Calculated properties

C (Fd-3m), nitrogen–vacancy centre (V_C–N_C), net spin 1 μB at charge 0 and 2 μB at charge -1 | HISS (remark: may be a broken-symmetry spin state; such values missed their lab check) | reorganization energy in charge state 0, from the optimized geometry of charge state -1 0.13 eV | electron–phonon coupling strength (Huang–Rhys factor) in charge state 0, from the geometry of charge state -1 1.5 | energy of the effective phonon mode at charge 0, 1D configuration coordinate for the 0/-1 transition 85 meV | reorganization energy in charge state -1, from the optimized geometry of charge state 0 0.12 eV | electron–phonon coupling strength (Huang–Rhys factor) in charge state -1, from the geometry of charge state 0 1.4 | energy of the effective phonon mode at charge -1, 1D configuration coordinate for the 0/-1 transition 83 meV
wurtzite GaN (P63mc), As on N's site next to a vacancy of N, net spin 1 μB at charge 0 and 0 μB at charge -1 | r2SCAN (remark: such values missed their lab check) | reorganization energy in charge state 0, from the optimized geometry of charge state -1 0.64 eV | electron–phonon coupling strength (Huang–Rhys factor) in charge state 0, from the geometry of charge state -1 22 | energy of the effective phonon mode at charge 0, 1D configuration coordinate for the 0/-1 transition 25 meV | reorganization energy in charge state -1, from the optimized geometry of charge state 0 0.63 eV | electron–phonon coupling strength (Huang–Rhys factor) in charge state -1, from the geometry of charge state 0 19 | energy of the effective phonon mode at charge -1, 1D configuration coordinate for the 0/-1 transition 27 meV
diamond cubic Si (Fd-3m), nitrogen–gold defect pair (N_Si–Au_Si), net spin 2 μB at charge 0 and 1 μB at charge -1 | HISS (remark: the spin is unsure; such values missed their lab check) | reorganization energy in charge state 0, from the optimized geometry of charge state -1 0.19 eV | electron–phonon coupling strength (Huang–Rhys factor) in charge state 0, from the geometry of charge state -1 11 | energy of the effective phonon mode at charge 0, 1D configuration coordinate for the 0/-1 transition 16 meV | reorganization energy in charge state -1, from the optimized geometry of charge state 0 0.16 eV | electron–phonon coupling strength (Huang–Rhys factor) in charge state -1, from the geometry of charge state 0 11 | energy of the effective phonon mode at charge -1, 1D configuration coordinate for the 0/-1 transition 15 meV
monoclinic HfO2, vacancy–carbon defect pair (V_O–C_O), on the O site with 4 Hf neighbours at a mean 2.20 Å and the O site with 4 Hf neighbours at a mean 2.20 Å, net spin 1 μB at charge -1 and 0 μB at charge -2, in a metastable form at charge -1 | DD-r²SCAN (remark: such values missed their lab check) | reorganization energy in charge state -1, from the optimized geometry of charge state -2 0.93 eV | electron–phonon coupling strength (Huang–Rhys factor) in charge state -1, from the geometry of charge state -2 28 | energy of the effective phonon mode at charge -1, 1D configuration coordinate for the -1/-2 transition 26 meV | reorganization energy in charge state -2, from the optimized geometry of charge state -1 0.90 eV | electron–phonon coupling strength (Huang–Rhys factor) in charge state -2, from the geometry of charge state -1 27 | energy of the effective phonon mode at charge -2, 1D configuration coordinate for the -1/-2 transition 27 meV
argutite (GeO2), copper dopant on a germanium site (Cu_Ge), net spin 4 μB at charge +1 and 3 μB at charge 0 | HISS (remark: such values missed their lab check) | reorganization energy in charge state +1, from the optimized geometry of charge state 0 1.29 eV | electron–phonon coupling strength (Huang–Rhys factor) in charge state +1, from the geometry of charge state 0 29 | energy of the effective phonon mode at charge +1, 1D configuration coordinate for the +1/0 transition 38 meV | reorganization energy in charge state 0, from the optimized geometry of charge state +1 1.27 eV | electron–phonon coupling strength (Huang–Rhys factor) in charge state 0, from the geometry of charge state +1 27 | energy of the effective phonon mode at charge 0, 1D configuration coordinate for the +1/0 transition 41 meV
α-quartz SiO2 (P3221), As on Si's site next to C on O's site, net spin 0 μB at charge -1 and 1 μB at charge -2, in a metastable form at charge -1 | r2SCAN (remark: it has rearranged away from the named sites; one charge is never the lowest (negative U); the pair isn't bound at some charges; from an extrapolated curve; such values missed their lab check) | reorganization energy in charge state -2, from the optimized geometry of charge state -1 2.78 eV | electron–phonon coupling strength (Huang–Rhys factor) in charge state -2, from the geometry of charge state -1 93
cubic In2O3, vacancy–tin defect pair (V_In–Sn_In), on the In site with 6 O neighbours at a mean 2.18 Å and the In site with 6 O neighbours at a mean 2.19 Å, net spin 1 μB at charge -1 and 0 μB at charge -2, in a metastable form at charge -2 | DD-r²SCAN (remark: one charge is never the lowest (negative U); such values missed their lab check) | reorganization energy in charge state -1, from the optimized geometry of charge state -2 1.06 eV | electron–phonon coupling strength (Huang–Rhys factor) in charge state -1, from the geometry of charge state -2 30 | energy of the effective phonon mode at charge -1, 1D configuration coordinate for the -1/-2 transition 31 meV | reorganization energy in charge state -2, from the optimized geometry of charge state -1 1.19 eV | electron–phonon coupling strength (Huang–Rhys factor) in charge state -2, from the geometry of charge state -1 30 | energy of the effective phonon mode at charge -2, 1D configuration coordinate for the -1/-2 transition 36 meV
theta-Al2O3, fluorine dopant on an oxygen site (F_O), on the O site with 3 Al neighbours at a mean 1.79 Å, net spin 0 μB at charge +1 and 1 μB at charge 0, in a metastable form at charge +1 | DD-r²SCAN (remark: one charge is never the lowest (negative U); such values missed their lab check) | reorganization energy in charge state +1, from the optimized geometry of charge state 0 2.92 eV | electron–phonon coupling strength (Huang–Rhys factor) in charge state +1, from the geometry of charge state 0 59 | energy of the effective phonon mode at charge +1, 1D configuration coordinate for the +1/0 transition 46 meV | energy of the effective phonon mode at charge 0, 1D configuration coordinate for the +1/0 transition 57 meV | PL FWHM (0 K, hole capture, initial charge 0) 0.93 eV
HfZrO4 (Pc), interstitial O, net spin 0 μB at charge +2 and 1 μB at charge +1, in a metastable form at charge +1 | DD-r²SCAN (remark: one charge is never the lowest (negative U); from an extrapolated curve; such values missed their lab check) | reorganization energy in charge state +2, from the optimized geometry of charge state +1 2.73 eV | electron–phonon coupling strength (Huang–Rhys factor) in charge state +2, from the geometry of charge state +1 38
w-AlN, vacancy–calcium defect pair (V_N–Ca_Al), net spin 0 μB at charge +2 and 1 μB at charge +1 | r2SCAN (remark: such values missed their lab check) | reorganization energy in charge state +2, from the optimized geometry of charge state +1 1.01 eV | electron–phonon coupling strength (Huang–Rhys factor) in charge state +2, from the geometry of charge state +1 27 | energy of the effective phonon mode at charge +2, 1D configuration coordinate for the +2/+1 transition 32 meV | reorganization energy in charge state +1, from the optimized geometry of charge state +2 1.18 eV | electron–phonon coupling strength (Huang–Rhys factor) in charge state +1, from the geometry of charge state +2 29 | energy of the effective phonon mode at charge +1, 1D configuration coordinate for the +2/+1 transition 36 meV
4H-CSi, vacancy–boron defect pair (V_Si–B_C), on the hexagonal site of Si and the quasi-cubic site of C, net spin 1 μB at charge 0 and 2 μB at charge -1, in a metastable form at charge 0 | HISS (remark: the same atoms are lower as another defect; may be a broken-symmetry spin state; such values missed their lab check) | reorganization energy in charge state 0, from the optimized geometry of charge state -1 0.31 eV | electron–phonon coupling strength (Huang–Rhys factor) in charge state 0, from the geometry of charge state -1 5.4 | energy of the effective phonon mode at charge 0, 1D configuration coordinate for the 0/-1 transition 47 meV | reorganization energy in charge state -1, from the optimized geometry of charge state 0 0.30 eV | electron–phonon coupling strength (Huang–Rhys factor) in charge state -1, from the geometry of charge state 0 5.4 | energy of the effective phonon mode at charge -1, 1D configuration coordinate for the 0/-1 transition 45 meV
TeZn (F-43m), germanium dopant on a zinc site (Ge_Zn), net spin 1 μB at charge +1 and 0 μB at charge 0 | DD-r²SCAN (remark: such values missed their lab check) | reorganization energy in charge state +1, from the optimized geometry of charge state 0 0.25 eV | electron–phonon coupling strength (Huang–Rhys factor) in charge state +1, from the geometry of charge state 0 16 | energy of the effective phonon mode at charge +1, 1D configuration coordinate for the +1/0 transition 14 meV | reorganization energy in charge state 0, from the optimized geometry of charge state +1 0.27 eV | electron–phonon coupling strength (Huang–Rhys factor) in charge state 0, from the geometry of charge state +1 18 | energy of the effective phonon mode at charge 0, 1D configuration coordinate for the +1/0 transition 14 meV
hexagonal La2O3, silicon dopant on a lanthanum site (Si_La), net spin 0 μB at charge +1 and 1 μB at charge 0 | r2SCAN (remark: one charge is never the lowest (negative U); depends on the cell's size; such values missed their lab check) | reorganization energy in charge state +1, from the optimized geometry of charge state 0 0.95 eV | electron–phonon coupling strength (Huang–Rhys factor) in charge state +1, from the geometry of charge state 0 30 | energy of the effective phonon mode at charge +1, 1D configuration coordinate for the +1/0 transition 25 meV | energy of the effective phonon mode at charge 0, 1D configuration coordinate for the +1/0 transition 24 meV
h-BN (P63/mmc), C on B's site, net spin 1 μB at charge 0 and 0 μB at charge -1 | r2SCAN (remark: such values missed their lab check) | reorganization energy in charge state 0, from the optimized geometry of charge state -1 0.86 eV | electron–phonon coupling strength (Huang–Rhys factor) in charge state 0, from the geometry of charge state -1 28 | energy of the effective phonon mode at charge 0, 1D configuration coordinate for the 0/-1 transition 27 meV | reorganization energy in charge state -1, from the optimized geometry of charge state 0 0.50 eV | electron–phonon coupling strength (Huang–Rhys factor) in charge state -1, from the geometry of charge state 0 9.1 | energy of the effective phonon mode at charge -1, 1D configuration coordinate for the 0/-1 transition 45 meV
cuprite (Cu2O), magnesium dopant on a copper site (Mg_Cu), net spin 0 μB at charge +1 and 1 μB at charge 0 | DD-r²SCAN (remark: it has rearranged away from the named sites; such values missed their lab check) | reorganization energy in charge state +1, from the optimized geometry of charge state 0 0.16 eV | electron–phonon coupling strength (Huang–Rhys factor) in charge state +1, from the geometry of charge state 0 10 | energy of the effective phonon mode at charge +1, 1D configuration coordinate for the +1/0 transition 13 meV | reorganization energy in charge state 0, from the optimized geometry of charge state +1 0.12 eV | electron–phonon coupling strength (Huang–Rhys factor) in charge state 0, from the geometry of charge state +1 8.0 | energy of the effective phonon mode at charge 0, 1D configuration coordinate for the +1/0 transition 11 meV
B1 MgO, hydrogen interstitial defect (H_i), net spin 1 μB at charge 0 and 0 μB at charge -1 | HISS (remark: one charge is never the lowest (negative U); such values missed their lab check) | reorganization energy in charge state 0, from the optimized geometry of charge state -1 2.04 eV | electron–phonon coupling strength (Huang–Rhys factor) in charge state 0, from the geometry of charge state -1 30 | energy of the effective phonon mode at charge 0, 1D configuration coordinate for the 0/-1 transition 63 meV | reorganization energy in charge state -1, from the optimized geometry of charge state 0 2.31 eV | electron–phonon coupling strength (Huang–Rhys factor) in charge state -1, from the geometry of charge state 0 33 | energy of the effective phonon mode at charge -1, 1D configuration coordinate for the 0/-1 transition 68 meV
wurtzite OZn (P6_3mc), vacancy–nitrogen defect pair (V_Zn–N_O), net spin 2 μB at charge -1 and 1 μB at charge -2 | HISS (remark: one charge is never the lowest (negative U); such values missed their lab check) | reorganization energy in charge state -1, from the optimized geometry of charge state -2 0.90 eV | electron–phonon coupling strength (Huang–Rhys factor) in charge state -1, from the geometry of charge state -2 31 | energy of the effective phonon mode at charge -1, 1D configuration coordinate for the -1/-2 transition 25 meV | reorganization energy in charge state -2, from the optimized geometry of charge state -1 1.23 eV | electron–phonon coupling strength (Huang–Rhys factor) in charge state -2, from the geometry of charge state -1 31 | energy of the effective phonon mode at charge -2, 1D configuration coordinate for the -1/-2 transition 37 meV
wurtzite BeO (P6_3mc), fluorine dopant on an oxygen site (F_O), net spin 0 μB at charge +1 and 1 μB at charge 0 | DD-r²SCAN (remark: one charge is never the lowest (negative U); from an extrapolated curve; such values missed their lab check) | reorganization energy in charge state 0, from the optimized geometry of charge state +1 2.56 eV | electron–phonon coupling strength (Huang–Rhys factor) in charge state 0, from the geometry of charge state +1 42
rutile TiO2 (P42/mnm), Al on Ti's site, net spin 2 μB at charge +1 and 1 μB at charge 0 | HSE06 (remark: depends on the cell's size; from an extrapolated curve; such values missed their lab check) | reorganization energy in charge state +1, from the optimized geometry of charge state 0 1.20 eV | electron–phonon coupling strength (Huang–Rhys factor) in charge state +1, from the geometry of charge state 0 42
monoclinic ZrO2 (P21/c), Se on O's site, on the O site with 3 Zr neighbours at a mean 2.09 Å, net spin 1 μB at charge +3 and 0 μB at charge +2 | HSE06 (remark: it has rearranged away from the named sites; one charge is never the lowest (negative U); such values missed their lab check) | reorganization energy in charge state +3, from the optimized geometry of charge state +2 0.95 eV | electron–phonon coupling strength (Huang–Rhys factor) in charge state +3, from the geometry of charge state +2 24 | energy of the effective phonon mode at charge +3, 1D configuration coordinate for the +3/+2 transition 33 meV | reorganization energy in charge state +2, from the optimized geometry of charge state +3 1.03 eV | electron–phonon coupling strength (Huang–Rhys factor) in charge state +2, from the geometry of charge state +3 27 | energy of the effective phonon mode at charge +2, 1D configuration coordinate for the +3/+2 transition 32 meV
zincblende GeSi, Ce dopant on a Ge site | r²SCAN with HSE06 band edges (remark: a charge may not be stable; not converged with the cell's size; not checked against measurements) | lattice relaxation energy for electron capture by the 0 charge state 0.17 eV | S (Huang–Rhys, lower bound) for e⁻ capture at q = 0 8.2 | configuration-coordinate crossing-point barrier for electron capture by the 0 charge state 0.34 eV | emission FWHM at 300 K for electron capture in charge state 0 0.23 eV
cubic AsB, arsenic-on-boron antisite defect (As_B), net spin 1 μB at charge +1 and 0 μB at charge 0 | HSE06 (remark: such values missed their lab check) | reorganization energy in charge state +1, from the optimized geometry of charge state 0 0.06 eV | electron–phonon coupling strength (Huang–Rhys factor) in charge state +1, from the geometry of charge state 0 1.8 | energy of the effective phonon mode at charge +1, 1D configuration coordinate for the +1/0 transition 32 meV | reorganization energy in charge state 0, from the optimized geometry of charge state +1 0.06 eV | electron–phonon coupling strength (Huang–Rhys factor) in charge state 0, from the geometry of charge state +1 1.8 | energy of the effective phonon mode at charge 0, 1D configuration coordinate for the +1/0 transition 31 meV
B3 AlAs, chromium dopant on an aluminum site (Cr_Al), net spin 2 μB at charge +1 and 3 μB at charge 0 | r2SCAN (remark: may be a broken-symmetry spin state; such values missed their lab check) | reorganization energy in charge state +1, from the optimized geometry of charge state 0 0.18 eV | electron–phonon coupling strength (Huang–Rhys factor) in charge state +1, from the geometry of charge state 0 11 | energy of the effective phonon mode at charge +1, 1D configuration coordinate for the +1/0 transition 15 meV | reorganization energy in charge state 0, from the optimized geometry of charge state +1 0.19 eV | electron–phonon coupling strength (Huang–Rhys factor) in charge state 0, from the geometry of charge state +1 11 | energy of the effective phonon mode at charge 0, 1D configuration coordinate for the +1/0 transition 16 meV
β-Ga2O3 (C2/m), C on O's site next to a vacancy of O, on the O site with 4 Ga neighbours at a mean 2.01 Å and the O site with 3 Ga neighbours at a mean 1.87 Å, net spin 0 μB at charge +2 and 1 μB at charge +1, in a metastable form at charge +1 | DD-r²SCAN (remark: one charge is never the lowest (negative U); such values missed their lab check) | reorganization energy in charge state +2, from the optimized geometry of charge state +1 2.40 eV
rutile O2Sn (P4_2/mnm), copper dopant on a tin site (Cu_Sn), net spin 2 μB at charge -1 and 1 μB at charge -2 | r2SCAN (remark: one charge would lose its carrier to a band; from an extrapolated curve; such values missed their lab check) | reorganization energy in charge state -2, from the optimized geometry of charge state -1 0.71 eV | electron–phonon coupling strength (Huang–Rhys factor) in charge state -2, from the geometry of charge state -1 13
GaInO4Zn (P2/m), oxygen–aluminum defect pair (O_i–Al_Ga), with its cations ordered, net spin 1 μB at charge -1 and 0 μB at charge -2, in a metastable form at charge -2 | DD-r²SCAN (remark: one charge is never the lowest (negative U); the pair isn't bound at some charges; such values missed their lab check) | reorganization energy in charge state -1, from the optimized geometry of charge state -2 1.44 eV | reorganization energy in charge state -2, from the optimized geometry of charge state -1 2.00 eV
zinc-blende InP (F-43m), interstitial phosphorus (P_i), net spin 0 μB at charge +3 and 1 μB at charge +2 | HSE06 (remark: one charge is never the lowest (negative U); such values missed their lab check) | reorganization energy in charge state +3, from the optimized geometry of charge state +2 0.61 eV | reorganization energy in charge state +2, from the optimized geometry of charge state +3 0.73 eV
tetragonal O3SrTi, molybdenum dopant on a titanium site (Mo_Ti), net spin 0 μB at charge +2 and 1 μB at charge +1 | HISS (remark: depends on the cell's size; may include a distortion of the host itself; such values missed their lab check) | reorganization energy in charge state +2, from the optimized geometry of charge state +1 1.10 eV | electron–phonon coupling strength (Huang–Rhys factor) in charge state +2, from the geometry of charge state +1 19 | energy of the effective phonon mode at charge +2, 1D configuration coordinate for the +2/+1 transition 50 meV | reorganization energy in charge state +1, from the optimized geometry of charge state +2 1.10 eV | electron–phonon coupling strength (Huang–Rhys factor) in charge state +1, from the geometry of charge state +2 19 | energy of the effective phonon mode at charge +1, 1D configuration coordinate for the +2/+1 transition 52 meV